Crystal; Space group; Theory; GH [GPa]; Young's modulus (Voigt–Reuss–Hill average) [GPa]
Na2MnSnTe4; Cm, no. 8; MACE-MPA-0 (machine-learned potential); 8.93; 23.99